Simulation summary

Al + Sn system (two neutral atoms in free space), lowest electronic state found, classical scattering by the repulsive part of the potential, by centre-of-mass energy; scalar-relativistic CCSD(T) (remark: not checked against measurements; the basis may hold a barely bound electron too tightly); momentum-transfer cross section at 3000 eV: 0.558 Å²
C + Cu system (two neutral atoms in free space), lowest electronic state found, classical scattering by the repulsive part of the potential, by centre-of-mass energy; scalar-relativistic MP2 (remark: not checked against measurements); momentum-transfer cross section at 100 eV: 1.88 Å²; momentum-transfer cross section at 300 eV: 1.08 Å²; momentum-transfer cross section at 1000 eV: 0.520 Å²; momentum-transfer cross section at 3000 eV: 0.214 Å²
B + Si system (two neutral atoms in free space), lowest electronic state found, classical scattering by the repulsive part of the potential, by centre-of-mass energy; scalar-relativistic Hartree-Fock (remark: not checked against measurements); momentum-transfer cross section at 100 eV: 1.76 Å²; momentum-transfer cross section at 300 eV: 0.842 Å²; momentum-transfer cross section at 1000 eV: 0.337 Å²; momentum-transfer cross section at 3000 eV: 0.114 Å²
an isolated pair of neutral N and Pb atoms, lowest electronic state found, classical scattering by the repulsive part of the potential, by centre-of-mass energy; scalar-relativistic LDA (remark: not checked against measurements); momentum-transfer cross section at 100 eV: 3.14 Å²; momentum-transfer cross section at 300 eV: 1.89 Å²; momentum-transfer cross section at 1000 eV: 0.956 Å²; momentum-transfer cross section at 3000 eV: 0.453 Å²